DFT results

[r²SCAN] Sc5SiTe4 (100) (space group I4/m), outermost layer a half-occupied layer of ScTe, subsurface ScSi and, on the other side, outermost layer a half-occupied layer of ScTe, subsurface Te: mean E_surf = 0.72 J/m^2, average isotropic surface stress (positive = tensile) = 1.0 N/m
[r2SCAN+rVV10] AgCuHgSnTe4 (space group I-4), (001) surface, ending in 2 Te over AgCu and, on the other side, ending in HgSn over 2 Te: mean E_surf = 0.58 J/m^2, average isotropic surface stress (positive = tensile) = 0.7 N/m
[r²SCAN] NbBe12 (space group I4/mmm), (110) surface, ending in 2 Be over 2 Be and 2 Be and, on the other side, ending in 2 Be over 2 Be and NbBe2: mean E_surf = 2.56 J/m^2, average isotropic surface stress (positive = tensile) = 2.4 N/m
[r²SCAN] L12 Mn3Rh (space group Pm-3m), (100) surface, ending in MnRh over 2 Mn and, on the other side, ending in 2 Mn over MnRh: mean E_surf = 1.99 J/m^2, average isotropic surface stress (positive = tensile) = 0.8 N/m
[r2SCAN+U] Sc2V2O7 (space group P-1), (001) surface, ending in ScO over O and, on the other side, ending in O over ScO: mean E_surf = 1.00 J/m^2, average isotropic surface stress (positive = tensile) = -1.2 N/m
[r²SCAN] ErIrSi (100) (space group Pnma), outermost layer Ir, subsurface Si and, on the other side, outermost layer 2 Er, subsurface Ir: mean E_surf = 1.95 J/m^2, average isotropic surface stress (positive = tensile) = 2.4 N/m
[r2SCAN+U] Sr3Mn2O8 (space group R-3m), (0001) surface, ending in Sr over 3 O: mean E_surf = 0.68 J/m^2, filled surface-state position with respect to the VB maximum = 0.17 eV, average isotropic surface stress (positive = tensile) = 0.1 N/m
[r²SCAN] PdSn3 (space group Cmce), (001) surface, ending in Sn (out of 3 Sn) over 2 Pd and, on the other side, ending in 2 Sn (out of 3 Sn) over 3 Sn, 2 Pd, 3 Sn, 3 Sn and 2 Pd: mean E_surf = 0.67 J/m^2, average isotropic surface stress (positive = tensile) = 0.3 N/m